| Compound | Space group | System | Theory | Remark | Result |
|---|---|---|---|---|---|
| Mg4Ag5Bi | P4/mmm | (110) surface, 9.5 Å film | r2SCAN meta-GGA | - | work function 3.98 eV |
| tetragonal Ir2TaMg | P4/mmm | neutral magnesium-on-iridium antisite defect (Mg(Ir)), 32-atom cell, μ_i = μ_i(pure element) | MACE-MPA-0 (machine-learned potential) | - | formation energy 1.48 eV |
| orthorhombic MnCaSrSe3 | Cmcm | chlorine on the selenium site (Cl(Se)) (6-fold site), substitution level 1/18 | r2SCAN meta-GGA | not the ground state | calculated widest gap near the Fermi level 1.355 eV; calculated gap between filled and empty levels 0.000 eV |
| monoclinic Ni3Pt2Co2 | C2/m | (1 0 0)-oriented surface, 8.0-Å-thick slab | r2SCAN meta-GGA | - | surface energy 2.44 J/m2 |